Calculated properties

compound; symmetry; functional; result
CrFe2Pt8; C2/m; DFT (r2SCAN); "absolute local spin moment on Cr including SOC 3.19 μ_B; absolute local spin moment on Fe including SOC 3.41 μ_B; absolute local spin moment on Pt including SOC 0.22 μ_B; net spin moment with SOC 4.94 μB per formula unit"
Fe2Pt9Ga; P4/mmm; DFT (r2SCAN); absolute local spin moment on Fe including SOC 3.61 μ_B